Simulation summary

When Co4LiZnGe2 (space group P4/mmm) is calculated with BEEF-vdW (remark: doubtful: it includes the strain energy of another functional's geometry), the mixing energy relative to Co₂ZnGe and Co₂LiGe in the P4/mmm structure is -40.91 meV atom⁻¹.